Simulation summary

Q: What does r²SCAN give for RuP (Pnma) (at 8 GPa)?
A: The mean atomic volume is 13.0 Å3/atom.